Simulation summary

crystal  symmetry  functional  platinum site moment [μ_B]  bismuth site moment [μ_B]
Y6PtBi2  P-62m, #189  r²SCAN+rVV10  0.11  -0.03